Computed values

CoTa (No. 11) by PET-OMat-S (machine-learned potential) -> B_0 222 GPa